Computed values

## B1 Mn6 P1 (C2)
DFT-r2SCAN results
formation energy: -0.3 eV/atom